Computed values

w-aluminum nitride, Y_Al–Va_N, charge 0, spin 1/2, about Cs symmetry, nucleus: N with 4 Al at 1.87 to 1.89 Å, 4.18 Å from the atom with the most spin, mean of 2 alike by HSE06 -> nitrogen-14 hyperfine interaction tensor eigenvalue closest to zero 7.14 MHz, ¹⁴N A-tensor eigenvalue of intermediate magnitude 7.27 MHz, principal ¹⁴N hyperfine coupling constant of largest magnitude 10.5 MHz, core-polarization contribution to the ¹⁴N isotropic hyperfine coupling constant -0.82 MHz
wurtzite gallium nitride (space group P63mc, #186), Cd_Ga–Cd_Ga, charge -1, spin 1/2, about Cs symmetry, nucleus: N with 3 Ga at 1.90 to 1.92 Å and 1 Cd at 2.17 Å, 3.32 Å from the atom with the most spin by HSE06 -> nitrogen-14 hyperfine interaction tensor eigenvalue closest to zero 2.26 MHz, ¹⁴N A-tensor eigenvalue of intermediate magnitude 2.33 MHz, principal ¹⁴N hyperfine coupling constant of largest magnitude 19.8 MHz, core-polarization contribution to the ¹⁴N isotropic hyperfine coupling constant -5.92 MHz
BN (space group F-43m), vanadium (V, which isn't a vacancy) on B's site, charge 0, spin 1, about Td symmetry, nucleus: N with 4 B at 1.54 to 1.57 Å, 3.98 Å from the atom with the most spin, mean of 12 alike by HSE06 -> nitrogen-14 hyperfine interaction tensor eigenvalue closest to zero 0.20 MHz, ¹⁴N A-tensor eigenvalue of intermediate magnitude 0.23 MHz, principal ¹⁴N hyperfine coupling constant of largest magnitude 0.50 MHz, core-polarization contribution to the ¹⁴N isotropic hyperfine coupling constant 0.00 MHz
sinoite (disilicon dinitride oxide), Al_Si–O_N, charge -1, spin 1/2, about C1 symmetry, nucleus: N with 3 Si at 1.72 to 1.75 Å, 1.75 Å from the atom with the most spin by HSE06 (remark: this charge is never the stable one) -> nitrogen-14 hyperfine interaction tensor eigenvalue closest to zero 24.2 MHz, ¹⁴N A-tensor eigenvalue of intermediate magnitude 24.4 MHz, principal ¹⁴N hyperfine coupling constant of largest magnitude 32.9 MHz, core-polarization contribution to the ¹⁴N isotropic hyperfine coupling constant -2.20 MHz